{"compound": "fluorinated hexagonal (wurtzite) ZnO(10-10) with a surface F density of 11.9 nm⁻²", "system": "surface Zn atom (bonded to 2 O and 2 F, and to O of the adsorbate; 2.6 Å below the adsorbate-free surface's top heavy atom) beside reacted acetylacetone (enol) (split into C5H7O2 (on Zn) and H (on O)), at a coverage of 0.75/nm²", "method": "PBEsol ΔSCF on r2SCAN+rVV10 geometries", "remark": "its lab check passed, but had no case like this; the surface is metastable, as it has a lower form; its calibration, in a metal, may not carry over; other products may be lower", "BE(Zn 2p3/2) relative to E_vac of the surface prior to adsorption (single-line experimental calibration) [eV]": 1028.27}